DFT results

Compound & Case & Functional & Remark & Result \\
\hline
isolated neutral Pd–Pd diatomic system & lowest electronic state found, classical scattering, repulsive part of the potential, vs. center-of-mass energy & scalar-relativistic LDA & not checked against measurements & momentum-transport cross section for collisions at 100 eV 4.86 Å²; momentum-transport cross section for collisions at 300 eV 3.16 Å²; momentum-transport cross section for collisions at 1000 eV 1.83 Å²; momentum-transport cross section for collisions at 3000 eV 1.01 Å² \\
gas-phase dissociative ionization e⁻ + CoCl2(OMe2) → CoCl2⁺ + Me2O + 2 e⁻ & - & r²SCAN-D4//ωB97X-D3(BJ) & not checked against measurements & thermodynamic threshold (T = 0 K) 10.79 eV \\